formula & space group & case & theory & remark & result \\
\hline
SiO$_{2}$(101) (α-cristobalite) terminated by 2.4 OH and 2.4 trimethylsilyloxy groups per nm² & - & band of the umbrella of CH3 bonded to Si (2 modes per cell) at the reacting site before the step O-H* + SiMe3(NMe2) → O-SiMe3* + HNMe2, 1.6 nm² cell & DFT-PBEsol & not checked against measurements; one of several forms of this termination & out-of-plane IR intensity per cell 2.2 km/mol \\
ferroelectric orthorhombic HfO$_{2}$ & - & vacancy-Sr pair (VO–SrHf), charge +1, spin 1/2, on the O site with 3 Hf at a mean 2.10 Å, about C1 symmetry, nucleus: Sr with 7 O at 2.30 to 2.72 Å, part of the defect, 2.67 Å from the atom with the most spin & DFT-HSE06 & this charge is never the stable one; the electron may be partly the host's own; the isotropic part lacks core polarization & ⁸⁷Sr A-tensor principal component with the smallest absolute value 0.01 MHz; ⁸⁷Sr hyperfine principal value A$_{2}$ (ordered by magnitude) -0.02 MHz; ⁸⁷Sr hyperfine principal component A$_{zz}$ (largest in magnitude) -4.90 MHz \\
atomic H adsorbed on Al-terminated θ-CuAl2(001) precovered with 1.1 iPr-amd per nm² & - & 1.83 nm² cell, iPr-amd: N,N'-diisopropylacetamidinate & rev-vdW-DF2 & this method missed its lab check on clean surfaces; the clean surface's cell may differ in width & adsorption energy relative to that on the clean surface (positive = destabilized) -0.10 eV \\
alpha-Al$_{2}$O$_{3}$ & - & interstitial Ni atom ($\mathrm{Ni_{i}}$), net spin 2 μB at charge +2 and 1 μB at charge +1 & DD-r²SCAN + one-dimensional multiphonon theory with HSE06 coupling & from an extrapolated curve; other routes probably dominate; depends on where the coupling is taken; such values missed their lab check badly, and real capture can be far faster & electron trapping cross-section at 300 K, direct multiphonon mechanism, trap charge +2 before capture 4.6e-20 cm² \\
MoBr* on Si-terminated Mo$_{3}$Si(110) precovered with 14.8 Si*/nm² & - & 1.35 nm² cell & r²SCAN+rVV10//rev-vdW-DF2 & the same calculation in rev-vdW-DF2 missed its lab check on clean surfaces; the surface itself rearranges; the layer has a lower arrangement that the search missed & formation energy relative to Mo(s), HBr(g) and H$_{2}$(g) -1.62 eV; adsorption energy relative to that on the clean surface (positive = destabilized) -0.67 eV \\
single Ir adatom on 1L h-BN & - & - & DFT-PBEsol & the same calculation in r2SCAN+rVV10 missed its lab check on metal adatoms; functionals disagree on its spin & ΔE$_{ads}$ from the free atom (negative = exothermic) -1.632 eV \\
HCOOH* → HCOO* + H* on Ru(0001) with 0.6 p-cymene molecules per nm² preadsorbed & - & 1.59 nm² cell, cymene: p-cymene & rev-vdW-DF2 & not checked against measurements & reaction energy relative to isolated adsorbed species, without coadsorbate interactions -1.09 eV \\
the Σ7 (0001) twist grain boundary in hcp Ti & - & - & LDA + Landauer transport & the same calculation in r2SCAN missed its lab check; its magnetic state is unsure & RA product 1.93 fΩ m²; mean electron reflectivity 58.2 %; conductance per area from the Landauer formula 0.3010 ×10¹⁵ S/m² \\
short-circuited TiN(111)/Al$_{0.67}$Sc$_{0.33}$N(0001)/TiN(111) capacitor with a wurtzite film and Ti-terminated electrodes & - & 8 cation planes thick, ordered alloy with zigzag chains of the rarer cation, rock-salt TiN strained to fit the film, single domain, with Si in place of all the outermost cations at its top interface, polarized toward the top interface & RPBE on r²SCAN+rVV10 geometries & not checked against measurements; the electrode is strained by up to 5.6% & Δ(E$_{CBM}$ − E$_{F}$) at the top interface relative to the stoichiometric termination 0.09 eV \\
protonolysis reaction SiCl$_{2}$F$_{2}$(g) + HF(g) → SiClF$_{3}$(g) + HCl(g) & - & - & transition-state theory with Eckart tunneling on ωB97M-V//ωB97X-D3(BJ) & this method missed its lab check on rates & log10 per-collision reaction probability (HPL, 100 °C) -18.2; log10 per-collision reaction probability (HPL, 200 °C) -15.2; log10 per-collision reaction probability (HPL, 300 °C) -13.2; log10 per-collision reaction probability (HPL, 400 °C) -11.8 \\
ZrB$_{2}$ & P6/mmm & Pd atom occupying a B lattice site (PdB) & RPBE on r²SCAN geometries & not checked against measurements; may not be converged with the cell's size & dissolution energy of Pd with elemental bulk Pd and B as reference states 3.90 eV \\
gaseous InH(NH2)2 & - & name: diamidohydridoindium & binary-encounter-Bethe (BEB) theory on G0W0 levels//ωB97X-D3(BJ) & not checked against measurements & total electron-impact ionization cross section at 70 eV 10.7 Å²; total electron-impact ionization cross section at 100 eV 10.5 Å²; total electron-impact ionization cross section at 200 eV 8.65 Å²; total electron-impact ionization cross section at 500 eV 5.28 Å²; total electron-impact ionization cross section at 1000 eV 3.26 Å² \\
bare (10$\bar{1}$0) face of AlN & - & C atom (in CH3; bonded to 3 H, and to Al of the surface) of reacted SiMe3(NHSiMe3) (split into C5H16NSi2 (on Al and N) and CH3 (on Al)), coverage 0.59 per nm² & HSE06 ΔSCF on r²SCAN+rVV10 geometries & its lab check passed, but had no case like this; other products may be lower & binding energy E$_{b}$ of the carbon 1s level with respect to the vacuum level of the surface without adsorbates (calibrated to one measured line) 287.86 eV \\
the gas-phase oxidative addition Pt(CH3)2(CO)2 + CH3OH → PtH(CH3O)(CH3)2(CO)2 & - & - & PW6B95-D3(BJ)//ωB97X-D3(BJ) & the same calculation in ωB97M-V missed its lab check on activation energies & activation enthalpy ΔH‡ at 298 K for the singlet pathway from isolated reactants 281.4 kJ mol⁻¹ \\
MgO & Fm-3m & Li on Mg's site next to a vacancy of Mg, charge 0, spin 1/2, about C2v symmetry, nucleus: O with 5 Mg at 2.00 to 2.06 Å, 3.07 Å from the atom with the most spin, mean of 2 alike & r²SCAN on HSE06 geometries & in a test radical the isotropic part was over 25% off the all-electron value & ¹⁷O hyperfine coupling (A$_{xx}$ + A$_{yy}$ + A$_{zz}$)/3 -5.63 MHz; axial component of the ¹⁷O hyperfine tensor, (A∥ − A$_{iso}$)/2 -4.73 MHz \\
C vacancy-H complex in the near-interface region of SiO$_{2}$ on polar faces of 4H-SiC & - & 3.8 Å into the 4H-SiC from interface 1, the Si face, (0001), of 4H-SiC against SiO2 & DFT-HSE06 & one site in one model; the passivant doesn't stay bonded at the defect; this method missed its lab check & E$_{t}$ − E$_{v}$ (0/-1), 4H-SiC 2.28 eV \\
amorphous InGaZnO4 (cooled at 270 K/ps) & - & O atom (of a hydroxyl; neighbours Ga at 1.93 Å (which has 4 O), Zn at 2.00 Å (4 O), Ga at 2.29 Å (5 O); H at 0.968 Å; 0.97 Å from the defect) at interstitial H (charge +1; as a hydroxyl; nearest metals Ga at 2.5 Å, Zn at 2.5 Å, Ga at 2.7 Å, Ga at 3.4 Å and In at 3.4 Å), 1 eV broadening, energy scale calibrated to ZnO's measured peak & LAK with a full core hole on r²SCAN geometries & not checked against measurements; a learned potential made the glass & maximum cross-section σ$_{max}$ of the 1st of 2 O K-edge absorption peaks 1.40 Mb; σ$_{peak}$ (O K-edge, 2nd of 2 peaks) 0.66 Mb \\
reaction Hf(HN(CH3)2)(N(CH3)2)3N* → Hf(N(CH3)2)3N* + HN(CH3)2* on Hf/N-terminated HfN(100) & - & - & RPBE//rev-vdW-DF2 & only an estimate, as no saddle converged & barrier height from the adsorbed reactant to the transition state 0.17 eV \\
I transfer from adsorbed SiIN(CH$_{3}$)$_{2}$ to the Si/Ti-terminated C54-TiSi$_{2}$(131) surface (unit cell with a < b < c) to give SiN(CH$_{3}$)$_{2}$* and I* & - & - & harmonic transition-state theory on optB88-vdW//rev-vdW-DF2 & the same calculation in rev-vdW-DF2 missed its lab check on barriers & lg(k$_{rev}$/s⁻¹) at 300 °C, site-normalised, unit coverages 5.4 \\
amorphous In-Ga-Zn-O (In:Ga:Zn = 2:1:1) & - & In atom (bonded to 6 O; 3.26 Å from the defect) at an O vacancy holding one H (charge -1; as H on metal; the missing O was bonded to 1 In and 2 Ga; nearest metals Ga at 1.9 Å, Ga at 2.0 Å, In at 2.3 Å, In at 3.0 Å and Zn at 3.5 Å) & DFT-r2SCAN & not checked against measurements; a learned potential made the glass; it may ionize in a larger cell; metals trap two of the electrons, and in HSE06 such forms are almost never as stable as charge +1; without the cell's charged background, about 0.2 eV higher per unit of positive charge; with the core hole its sign may differ & initial-state indium 1s core-electron binding energy minus its mean value in the film without defects 0.12 eV; In 1s binding energy shift in the initial-state approximation, relative to the same atom without the defect 0.11 eV \\
bare Ta(110) surface & - & ordered monolayer of the phosphonic acid C11H26NO3P (R-PO(OH)2 → RPO3H* + ½ H2, R = 11-aminoundecyl), 3.72 molecules per nm², 2 per cell & optB88-vdW on rev-vdW-DF2 geometries & not checked against measurements; noisy by about 0.05 eV & substrate work function before coating 4.98 eV \\
reaction CNH2* → NH2* + C* on Sc/Si-terminated ScSi(010) (axes c < a < b) & - & - & optB88-vdW//rev-vdW-DF2 & not checked against measurements & reaction energy relative to isolated adsorbed species, without coadsorbate interactions -0.94 eV \\
Co(CH$_{2}$CHCH$_{2}$)(CO)$_{3}$(ads) → Co(CH$_{2}$CHCH$_{2}$)(CO)$_{2}$(ads) + CO(ads) on CoSi$_{2}$(111) (Si termination, Cl precoverage 8.1 nm⁻²) & - & 1.49 nm² cell & harmonic transition-state theory on r²SCAN+rVV10//rev-vdW-DF2 & the same calculation in rev-vdW-DF2 missed its lab check on clean surfaces' barriers; the surface itself rearranges; the layer rearranges into a higher form than its reference, and a lower one may exist; the barrier may be far too high, as the top wasn't joined to the reactant; no saddle, as the path falls straight to the products; may be too fast, as any rise to the separated fragments isn't counted & base-10 logarithm of the forward reaction rate constant in s⁻¹ at 200 °C 6.1; base-10 logarithm of the forward reaction rate constant in s⁻¹ at 300 °C 7.0; base-10 logarithm of the forward reaction rate constant in s⁻¹ at 400 °C 7.6 \\
CoCp2 adsorbed on bare θ-TaN(0001), ending in Ta & - & coverage 1.12 per nm², intact & rev-vdW-DF2 & the same calculation in r2SCAN+rVV10 missed its lab check; partly dissociated, with a bond stretched by over 18%; the surface is metastable, as it has a lower form & E$_{ads}$ (negative for stable adsorption) -6.70 eV \\